- K2LaP2S7 (space group No. 14): r2SCAN+rVV10 mh* (∥ b) 1.0 m_0, effective mass of holes at an angle of 16° to [101] 2.5 m_0, mh at 24° to [100] 19 m_0
- Rb2LaNpSe4 (space group No. 10): r2SCAN+rVV10 mh* (∥ b) 0.30 m_0, [101] hole mass 9.9 m_0
- C7H6Cl2OS (space group No. 19): r2SCAN+rVV10 a-axis hole effective mass 2.0 m_0, mh* (∥ b) 5.3 m_0
- CaReO3 (space group No. 44): r2SCAN meta-GGA a-axis hole effective mass 1.1 m_0, hole effective mass along the c axis 2.6 m_0
- Hg2MnF8 (space group No. 12): r2SCAN+U effective mass of holes at 3° to the c-axis 1.0 m_0, valence-band hole effective mass at an angle of 3° to the reciprocal axis a* 7.2 m_0
- Ba2CaYCo8O14 (space group P1): r2SCAN+U effective mass of holes at an angle of 5° to [1−10] 9.1 m_0
- C16H14Cl2N2O2 (space group P-1): r2SCAN+rVV10 effective mass of holes at an angle of 3° to [01−1] 4.0 m_0, effective mass of holes at an angle of 21° to [110] 21 m_0, valence-band hole effective mass at an angle of 23° to the reciprocal axis a* 48 m_0
- C30H14CuF8O4 (space group P-1): r2SCAN+rVV10 [1−10] hole mass 8.1 m_0